First-principles data

r2SCAN molecular dynamics run on initially bare Mo(110), then modified (added S: 1.2 per nm²), recoil ejection of S from the surface, kick along the outward normal to the S atom, which has 4 S-Mo bonds to the surface and is outermost, 0.84 nm² cell at 0 K, one trajectory after a recoil of 6.759 eV finished: kinetic energy of the S along the normal (at 8.59 fs) = 5.55 eV, kinetic energy of the S along the normal (at 18.82 fs) = 3.48 eV, kinetic energy of the S along the normal (at 32.4 fs) = 1.75 eV, kinetic energy of the S along the normal (at 47.91 fs) = 1.02 eV, kinetic energy of the S along the normal (at 72.15 fs) = 0.55 eV, kinetic energy of the S along the normal (at 101.88 fs) = 0.34 eV